Simulation summary

A15 Nb3Al (221) surface (space group Pm-3n)
functional: r²SCAN
specific surface energy: 2.2 J/m2

Mn3FeB2 (110) surface (space group Fmm2)
functional: r²SCAN
specific surface energy: 2.4 J/m2

Pd2TiO6 (010) surface (space group Cmmm)
functional: r²SCAN
specific surface energy: 1.1 J/m2

Nb3Mn3ZnSi2 (11-20) surface (space group P-6)
functional: r²SCAN
specific surface energy: 2.4 J/m2

V5O6 (11-4) surface (space group P-1)
functional: r²SCAN
specific surface energy: 1.3 J/m2

Cd4TlBiAs4 (11-1) surface (space group P2/m)
functional: r²SCAN
specific surface energy: 0.3 J/m2

Co2Rh (10-12) surface (space group P63/mmc)
functional: r²SCAN
specific surface energy: 2.5 J/m2

Na2NiCoO4 (space group P2/m), (10-1) surface
functional: r²SCAN
specific surface energy: 0.8 J/m2

rock-salt AgBr (100) surface (space group Fm-3m)
functional: r²SCAN
specific surface energy: 0.2 J/m2

jarandolite (CaB3O4(OH)3), (100) slab
functional: r²SCAN
specific surface energy: 0.7 J/m2

Pd6S (10-11) surface (space group P-31c)
functional: r²SCAN
specific surface energy: 1.4 J/m2

ZrNb2Fe5 (12-32) surface (space group R3m)
functional: r²SCAN
specific surface energy: 2.5 J/m2

Ni2RhIn3 (010) surface (space group Cmmm), no spin
functional: r²SCAN
specific surface energy: 1.3 J/m2

Be4BC2N (10-11) surface (space group R-3m)
functional: r²SCAN
specific surface energy: 0.9 J/m2

Sc2Co2In (100) surface (space group P4/mbm)
functional: r²SCAN
specific surface energy: 1.5 J/m2

Ag2GeS3 (100) surface (space group Cmc21)
functional: r²SCAN
specific surface energy: 0.2 J/m2

KBiScOsO6 (11-20) surface (space group R3)
functional: r²SCAN
specific surface energy: 1.0 J/m2

Sr7Sn(BO3)6 (01-12) surface (space group R-3)
functional: r²SCAN
specific surface energy: 1.0 J/m2

BaMo3O10 (100) surface (space group P21/c)
functional: r²SCAN
specific surface energy: 0.2 J/m2

Hf2Ti3C4 (31-2) surface (space group C2/m)
functional: r²SCAN
specific surface energy: 1.9 J/m2

K2NaScO3 (space group Cmme), (111) surface
functional: r²SCAN
specific surface energy: 0.6 J/m2

ZrTi3Mn4Fe4 (210) surface (space group P-4m2)
functional: r²SCAN
specific surface energy: 2.3 J/m2

SbO2 (100) surface (space group P-1)
functional: r²SCAN
specific surface energy: 0.6 J/m2

PrMn2Si2 (104) surface (space group I4/mmm)
functional: r²SCAN
specific surface energy: 1.4 J/m2

SrMnO2 (space group P3m1), (10-12) surface
functional: r2SCAN+U
remark: may be polar
specific surface energy: 0.8 J/m2

Ti3Co8ZnSi4 (211) surface (space group Pm-3m)
functional: r²SCAN
specific surface energy: 2.6 J/m2

Zr2Ir3Pt3 (space group Pmmm), (112) surface
functional: r²SCAN
specific surface energy: 2.4 J/m2

Cs2SrAu2Bi2 (103) surface (space group I41/amd)
functional: r2SCAN+rVV10
remark: perhaps lowered by a distortion
specific surface energy: 0.3 J/m2

B14Se5 (111) surface (space group Cm)
functional: r2SCAN+rVV10
specific surface energy: 1.3 J/m2

ScKr2F7 (211) surface (space group P4mm)
functional: r²SCAN
remark: may be polar
specific surface energy: 0.4 J/m2

Ba6MgF14 (11-20) surface (space group R-3)
functional: r²SCAN
specific surface energy: 0.4 J/m2

Cs2NaMo3O9F3 (0001) surface (space group R3)
functional: r2SCAN+rVV10
specific surface energy: 0.5 J/m2